First-principles data

* fluorinated monoclinic HfO2(-111), with 18.3 F per nm², surface O atom (bonded to 3 Hf; 3.3 Å below the adsorbate-free surface's top heavy atom; one of 2 alike) beside intact adsorbed Zr(NMe2)4, coverage 0.76 per nm²: r2SCAN ΔSCF on r2SCAN+rVV10 geometries (remark: its lab check passed, but had no case like this; the surface is metastable, as it has a lower form; a bond of the surface opens) E_B(O 1s) (adsorbate-free surface E_vac = 0, calibrated to one experimental line) 537.49 eV, ΔE_B(O 1s) relative to the substrate line -0.35 eV, initial-state contribution to the O 1s core-level shift relative to the substrate peak -0.37 eV, screening component of the substrate-referenced oxygen 1s binding-energy shift 0.02 eV